DFT results

crystal & space group & case & theory & remark & result \\
\hline
t-ZrO$_{2}$ & - & substitutional Mg on the Zr site & DFT-r2SCAN & this charge state isn't settled & Bader charge of the Mg atom in charge state +2 1.77 e \\
MgCl$_{2}$(10$\bar{1}$4) surface & - & top Mg atom (originally bonded to 5 Cl) carrying 2 CH3COO (the surface has 2 Cl fewer), 1.56 nm² cell & r2SCAN+rVV10 & - & QTAIM charge of the Mg atom 1.75 e; Σq_Bader over the ligands -1.81 e; outward displacement of the Mg atom 0.30 Å; shortest magnesium–surface bond length 2.39 Å; number of bonds anchoring the magnesium atom to the surface that remain 3 \\
MgF$_{2}$(110) surface & - & top Mg atom (originally bonded to 5 F) carrying 1 tfac (the surface has 1 F fewer; tfac = trifluoroacetylacetonate), 1.58 nm² cell & r2SCAN+rVV10 & - & QTAIM charge of the Mg atom 1.80 e; Σq_Bader over the ligands -0.88 e; outward displacement of the Mg atom 0.18 Å; shortest magnesium–surface bond length 2.00 Å; number of bonds anchoring the magnesium atom to the surface that remain 5 \\
ordered Ga$_{0.25}$Al$_{0.75}$P & P$\bar{4}$3m & interstitial Mg atom, an ordered alloy & DFT-r2SCAN & - & Bader charge of the Mg atom in charge state +2 1.65 e; Bader charge of the Mg atom in charge state 0 1.62 e \\